Computed values

nitrogen-doped polar orthorhombic HfO$_2$ (space group Pca2_1), N on 3.12% of anion sites, compensating V_O on 1.56% of O sites (Hf$_{32}$O$_{61}$N$_2$ supercell, zero stress) was studied in r2SCAN+rVV10, where its volume per cation equals 33.21 Å³ and its average polar anion displacement relative to the fluorite structure equals 0.274 Å.
Within r2SCAN+rVV10, Ca+Ti co-substituted rocksalt GaN (cation-site fractions: 4.17% Ca, 4.17% Ti) (fully relaxed Ga$_{44}$Ca$_2$Ti$_2$N$_{48}$ supercell, one special quasi-random structure) is found to have a volume per cation of 19.09 Å³.
Within r2SCAN+rVV10, wurtzite GaN co-doped with Mg (25% of cation sites) and Ti (25% of cation sites) (σ = 0, Ga$_{24}$Mg$_{12}$Ti$_{12}$N$_{48}$ SQS (one configuration), lowest path found for P reversal of 48 f.u., no constraint on the path) is found to have a transition-state volume per cation of 24.27 Å³, a transition-state c/a ratio of 1.596 and a theoretical VBM–CBM gap (at the transition state) of 1.8 eV.
Within r2SCAN+rVV10, monoclinic (P21/c) Hf0.5Zr0.5O2 with Mg on 3.12% of the cation sites and compensating vacancies on 1.56% of the O sites (clamped to the polar phase's (111) plane at -1% biaxial strain, in its own lowest orientation, one quasi-random Zr16Hf15MgO63 cell) (remark: the monoclinic phase is strongly distorted) is found to have a volume per cation of 34.78 Å³ and a mean in-plane stress (tensile positive) of 0.6 GPa.